DFT results

Within r2SCAN meta-GGA, Na2SnOsO6 in #146 (remark: the magnetic order is undecided) is found to have a largest atomic magnetic moment of 0.80 Bohr magnetons and a μ_0M_s of 0.00 T.
Within r2SCAN+rVV10, Sn3MoO6 in #14 is found to have a V/N of 14.6 Å³ per atom.